hydroxylated monoclinic ZrO2(-111) surface (4.5 bridging OH/nm²), surface Zr atom (bonded to 7 O, and to O of the adsorbate; 1.2 Å below the adsorbate-free surface's top heavy atom) beside intact adsorbed CoCp(CO)2, coverage 0.75 per nm² by PBEsol ΔSCF on r²SCAN+rVV10 geometries (remark: its lab check passed, but had no case like this; its calibration, in a metal, may not carry over; less sure, as electrons probably drifted into a level that the hole pulls down; less sure for a transition metal in a compound) => Zr 3d5/2 binding energy (referenced to the vacuum level of the adsorbate-free surface, calibrated to one measured line) 186.24 eV